First-principles data

According to r²SCAN, hexagonal Cu3Nb2Sb4 [P6_3/mmc, hexagonal] has a modulus of elasticity in shear of 41 GPa and a Young's modulus of elasticity of 109 GPa. At the r²SCAN level, ErPd3Zn2 [P63/mmc] shows a ΔEf of -0.75 eV/atom. According to r²SCAN, an orthorhombic Zn5Ca2Si(001) slab [Amm2, orthorhombic] has a γ_surf of 0.91 J m-2. At the r²SCAN level, orthorhombic Al2MnPu [Cmcm, orthorhombic] shows a maximum on-site magnetic moment of 4.46 μB, a volume magnetization μ0M of 0.48 T and a magnitude of the spin polarisation P at the Fermi energy of 25 %. According to r²SCAN, tetragonal GaOF [P4_12_12, tetragonal] has a mean atomic volume of 11.2 A^3/atom. At the r²SCAN level, tetragonal Ta2BaK2O7 [I4/mmm, tetragonal] shows a B0 of 110 GPa. At the RPA, on RPBE's structures level, the (001) surface of SmRh3B [Pm-3m] (sites: 2) shows a CO adsorption energy (RPA) of -2.01 eV. According to vdW-DF-cx, a rhombohedral Pd3S4(0001) slab [R-3m, rhombohedral] has a γ_surf of 0.35 J m-2. At the r2SCAN+rVV10 level, monoclinic MoAs2Te2O10 [C2/c, monoclinic] shows a mean atomic volume of 15.1 A^3/atom. According to r²SCAN, BaSr2Al5 [P63/mmc] has a root mean square Fermi velocity of 4.63 10⁵ m/s, a plasma frequency along the a axis of 3.04 eV, a plasma frequency along the b axis of 3.04 eV and a plasma frequency ωp along c of 2.48 eV. According to r²SCAN, tetragonal Bi2TbO4Br [P4/mmm, tetragonal] has a calculated density of 8.55 g/cc and an energy above the lowest-energy combination of other phases of -80 meV/atom. At the a search for surface states (r2SCAN+rVV10) level, γ-In2Se3 (remark: may differ on a face or cut of like energy; a learned potential puts a cut that couldn't be used 0.12 J/m² lower) shows a calculated in-gap extent of unoccupied surface states below the bulk CBM of 0.00 eV, a calculated extension of filled surface states into the gap from the valence band edge of 0.21 eV and a calculated portion of the bandgap spanned by surface states of 0.21 eV. According to r²SCAN, monoclinic Sc3TeSe [P2_1/m, monoclinic] has a B0 of 71 GPa. At the r²SCAN level, triclinic Sn4Zr11FeO32 [P1, triclinic] (remark: the magnetic order is undecided) shows a magnetic moment per atom of 0.08 Bohr magnetons per atom. According to r2SCAN+U, triclinic Ni4SrO8 [P-1, triclinic] has a mean atomic volume of 12.6 A^3/atom. According to r2SCAN+rVV10, orthorhombic NbS5 [Cmcm, orthorhombic] has a magnetic moment per atom of 0.00 Bohr magnetons per atom.